Calculated properties

When Ba3Ge2NiO8 (P-3m1) is calculated with HSE, the theoretical widest gap near the Fermi level is 4.962 eV, the theoretical gap between filled and empty levels is 4.962 eV and the largest spin moment on one atom is 1.769 μB.
We ran r²SCAN on the Ni_Pt defect in Ca2Pt3Sn (R-3m) (1 in 12) and found that its substitution energy is 1.20 eV.
We ran HSE on the (1 0 0) facet of P2RhRuSr (I-4m2) (3.9 Å film) and found that its work function is 4.47 eV.
We ran PBEsol+SOC on the neutral V_N defect in a sheet of N2O6Pd (36-atom cell) (remark: doubtful) and found that its electron affinity is 5.85 eV.
When Na2SSeSr (C2/m) is calculated with RPA@r²SCAN (remark: doubtful: it includes the strain energy of another functional's geometry), the energy of mixing from SrNa2S2 and SrNa2Se2 in the P-3m1 structure is 6.116 meV/atom.
When Ge6S2Se3SnTe2 (Imm2) is calculated with GW (G0W0@r²SCAN) (remark: doubtful: the gap is so narrow that the bands may be crossed or inverted), the theoretical band gap is 0.12 eV.
When the (10-10) facet of Au2CNV4 (P-3m1) (5.0 Å film) is calculated with r²SCAN (remark: doubtful), the density of states within about 0.2 eV of the Fermi level is 0.571 states/eV per atom, the spin polarisation near the Fermi level is 38.20 % and the largest spin moment on one atom is 1.686 μB.
When Ge substituting for As in In2Al2P3As (Fmm2) (1 in 4) is calculated with GGA-PBEsol, the substitution energy is 1.65 eV.
We ran HSE on the (10-10) facet of Al2Ga3Y (P-3m1) (3.9 Å film) (remark: doubtful: it includes the strain energy of another functional's geometry) and found that its surface energy is 1.10 J/m2.
We ran optB86b-vdW on the neutral V_I defect (5-fold site) in I6PdRb2 (I4/m) (36-atom cell) and found that its net spin moment of the cell is 0.938 μB and its largest spin moment on one atom is 0.284 μB.
We ran HSE on the (11-20) surface of SrRuNiO6 (P312) (7.5 Å film) (remark: doubtful: this k-mesh is coarse for a metal) and found that its ionization potential is 7.15 eV.
When the (100) surface of In2AlAs3 (C2) (18.9 Å film) is calculated with r²SCAN+D3(BJ), the ionization potential is 5.27 eV.